DFT results

formula & symmetry & theory & bulk modulus B$_0$ [GPa] & observed \\
\hline
ZrPd$_8$ & I4/mmm & EAM (force field) & 152 & - \\
Hf$_2$PdPt$_3$ & P4mm & PET-OMAD-S (machine-learned potential) & 192 & - \\
B$_3$P$_2$Bi & P3m1 & PET-OMAD-S (machine-learned potential) & 129 & - \\
Sc2SbSe & P4/mmm & r2SCAN & 76 & - \\
YAlC & Cmcm & PBEsol & 107 & - \\
Rb2K2OBr2 & I4/mmm & MACE-MPA-0 (machine-learned potential) & 15 & - \\
Ti$_4$C & I4$_1$/amd & PET-OMAD-S (machine-learned potential) & 145 & - \\
CaPtGaAl$_2$ & I4mm & HSE06 & 84 & - \\
Cs$_2$Zn$_2$AsSb & P$\bar{6}$m2 & GAM & 20 & - \\
Ti$_2$ZnAl & I4/mmm & MACE-MPA-0 (machine-learned potential) & 122 & - \\
InGa$_3$VSb$_5$ & R3m & PET-OMat-S (machine-learned potential) & 43 & - \\
alpha-germanium telluride & R3m & PBEsol & 45 & bulk modulus 49.9 GPa \\
Mg$_3$Pt$_2$Au & P4/mmm & AM05 & 118 & - \\
LiAg$_3$I$_4$ & I$\bar{4}$2m & PBEsol & 26 & - \\
ScPtAgIn & F$\bar{4}$3m & PBEsol & 131 & - \\
TaNbVN$_3$ & P3 & PET-OMat-S (machine-learned potential) & 282 & - \\
cadmium metavanadate & Amm2 & SevenNet-l3i5+D3(BJ) (machine-learned potential) & 47 & - \\
Nb2Mo2CN3 & P3m1 & PET-MAD-S 1.6 (machine-learned potential) & 262 & - \\
TlGeGaF$_6$ & P3 & PBEsol & 21 & - \\
HfPb$_2$GeO$_8$ & Immm & PBEsol & 170 & - \\
BaAg5 & F-43m & HSE06 & 51 & - \\
BeZnCd2S2Se2 & Pm & PET-OMAD-S (machine-learned potential) & 64 & - \\
NbZnIn2 & P4/mmm & PBEsol & 112 & - \\
SrRuGe$_3$ & I4mm & PET-OMat-S (machine-learned potential) & 73 & - \\